Computed values

Formula & Case & Method & Remark & Quadrupole coupling eQVzz/h of ¹⁰¹Ru [MHz] \\
\hline
monoclinic O2Zr & Ru replacing Zr (Ru_Zr), charge 0, spin 1, about C1 symmetry, nucleus: Ru with 6 O at 1.89 to 2.17 Å, part of the defect and with the most spin & r2SCAN on HSE06 geometries & not checked against measurements & 171 \\